Sc<sub>3</sub>RhAl<sub>3</sub>Si<sub>2</sub> (P-62m, No. 189) was studied in r2SCAN, where its formation energy equals -0.9 eV/atom.
K2NiF4-type Sr<sub>2</sub>CoO<sub>4</sub> was studied in r2SCAN (remark: the magnetic order is undecided), where its largest atomic moment equals 1.69 μB, its magnetisation equals 0.26 T, its size of the spin polarisation at Fermi level equals 66 % and its lead of parallel spins over the best other order equals 0.0 meV per magnetic atom.
Within r2SCAN, PbCu<sub>2</sub>TeS<sub>2</sub> (Cmc2<sub>1</sub>, No. 36) is found to have a formation energy of -0.3 eV/atom.
Within r²SCAN+rVV10, the (110) surface of K<sub>2</sub>Pb<sub>2</sub>O<sub>3</sub> (I2<sub>1</sub>3, No. 199) is found to have a surface energy of 0.6 J/m2.